When Y12Cu6Ga in #204 is calculated with r2SCAN, the ratio of absorption cross-section to particle volume for a small sphere suspended in water at wavelengths of 400 to 700 nm is 22 μm²/μm³ and the ratio of absorption cross-section to particle volume for a small sphere suspended in water at wavelengths of 700 to 1350 nm is 5.5 μm²/μm³.

When NiAu3Zn in #63 is calculated with r2SCAN, the ratio of absorption cross-section to particle volume for a small sphere suspended in water at wavelengths of 400 to 700 nm is 19 μm²/μm³ and the ratio of absorption cross-section to particle volume for a small sphere suspended in water at wavelengths of 700 to 1350 nm is 5.1 μm²/μm³.

We ran r2SCAN on Gd4BC2Br3 in P21/m and found that its ratio of absorption cross-section to particle volume for a small sphere suspended in water at wavelengths of 400 to 700 nm is 12 μm²/μm³ and its ratio of absorption cross-section to particle volume for a small sphere suspended in water at wavelengths of 700 to 1350 nm is 7.3 μm²/μm³.

When Ti2VCo3 in #123 is calculated with r2SCAN, the ratio of absorption cross-section to particle volume for a small sphere suspended in water at wavelengths of 400 to 700 nm is 7.2 μm²/μm³ and the ratio of absorption cross-section to particle volume for a small sphere suspended in water at wavelengths of 700 to 1350 nm is 4.8 μm²/μm³.